DFT results

## RhAg3Zn4 (P4/mmm), (110) surface, 6.5 Å film
HSE06 results
remark: doubtful
density of states within about 0.2 eV of the Fermi energy: 0.255 states/eV per atom

## Ti2Co3Pt3 (R-3m)
r2SCAN results
remark: doubtful
net magnetic moment μ: 0.3 μ_B/atom

## Zr2Nb2CN3 (R3m)
HSE06 results
remark: doubtful: it includes the strain energy of another functional's geometry
formation energy per atom: -1.3 eV per atom

## Ag3Al (P-6m2), (11-20) slab, 5.8 Å film
HSE06 results
WF: 4.0 eV

## RhNbSe2Te2 (Pm), sheet, 1 layer
rev-vdW-DF2 results
calculated electronic band gap: 0.3 eV

## Sc3Mo4 (I4/mmm), (101) slab, 9.4 Å film
HSE06 results
WF: 3.5 eV

## Ca2MnNi3As4 (C222), point defect Zr(Ca), 1 in 6
r2SCAN results
a-axis length: 5.850 Å
b-axis lattice constant: 5.841 Å
c-axis lattice parameter: 9.737 Å
average distance from the dopant site to its 16 nearest neighbors: 3.130 Å
volume change per atom: -1.300 %

## Sr3YZn4 (P4/mmm), neutral Zn vacancy (8-fold site), 32-atom cell, from the pure elements
r2SCAN+SOC results
remark: doubtful: it includes the strain energy of another functional's geometry
formation energy: 0.5 eV

## Zr5GeSb3 (P63/mcm), point defect Al(Ge), 1 in 4
PBEsol results
density of states within about 0.4 eV of the Fermi energy: 0.464 states/eV per atom

## NaBa3N (P63/mmc), neutral N vacancy, 30-atom cell, from the pure elements
r2SCAN results
remark: doubtful: two programs disagree under PBEsol
formation energy: 2.5 eV

## Hf4Mn (I4/m), (110) surface, 10.9 Å film
r2SCAN+rVV10 results
surface energy per unit area: 2.0 J m-2

## Hf5TiCN5 (Pm), neutral N vacancy (site 1 of 5), 24-atom cell
r2SCAN results
density of states within about 0.4 eV of the Fermi energy: 0.317 states/eV per atom